| Formula | Space group | Case | Theory | Remark | Result |
|---|---|---|---|---|---|
| perovskite TbVO3 | Pnma | double counting: following, kelvin: 600 | PBEsol+DMFT at 600 K | 4f levels left out | magnetic-ion contribution to the states at the poorer edge of the DMFT gap (0 if there is no gap or a wide band sets it) 84 % |
| La2ZrO5 | C2/c | - | DFT (r2SCAN) | - | heat of formation -3.7 eV per atom |
| SnH4 | C2/c | (31-2) surface | r2SCAN+rVV10 | - | γ_surf 0.1 J/m^2 |
| ordered Hg0.75Cd0.25Te | P-43m | sulfur in an interstitial position | r2SCAN+rVV10 | - | binding energy (BE) of one additional S atom -0.92 eV; effective volume of one added sulfur atom 0.8 Å^3; net cell magnetic moment change ΔM for one added S atom 0.00 μ_B |
| spinel MgRh2O4(211) surface | - | - | DFT (r2SCAN) | - | γ_surf 2.0 J/m^2 |
| ScInS3 | Cmc21 | - | HSE06 with spin-orbit coupling | - | Eg,dir − Eg (HSE06+SOC) 0.11 eV; HSE06 band gap reduction due to spin-orbit coupling 0.00 eV |
| CrN2 | P63/mmc | - | r2SCANh | - | theoretical bandgap 1.0 eV |
| CaAlO(BO3) | Ccc2 | - | hybrid DFT (HSE06) | - | theoretical minimum direct energy gap 6.59 eV |
| NiGeP | P2_1/c | - | DFT (r2SCAN) | - | B0 132 GPa |
| Pr3Re2O9 | P-1 | - | DFT (r2SCAN) | - | cell volume per atom 14 Å3/atom |
| magnesium orthogermanate (Mg2GeO4) | Fd-3m | (310) slab | r2SCAN+U | - | γ_surf 1.9 J/m^2 |
| Ba3ZrNb5O12 | P4/nmm | - | DFT (r2SCAN) | - | elongation of the crystal's equilibrium form 1; Wulff shape flatness 1.121; fraction of the Wulff shape covered by the predominant {hkl} family 36 %; mean surface energy of the equilibrium morphology 1.33 J/m^2; ΔEf (5 nm particle) -2.844 eV per atom; sphericity of the Wulff shape 0.87 |